Simulation summary

compound  system  functional  result
gaseous P(NMe2)  name: (dimethylamido)phosphorus  ωB97X-D3(BJ)  P-N internuclear distance 1.641 angstrom
gaseous P(NH2)2⁻  singlet, anion of: diamidophosphorus  ωB97X-D3(BJ)  P–N distance (center to ligand) 1.784 angstrom; N–P–N interatomic angle 104 deg
gaseous PN  name: phosphorus mononitride  ωB97X-D3(BJ)  P-N internuclear distance 1.473 angstrom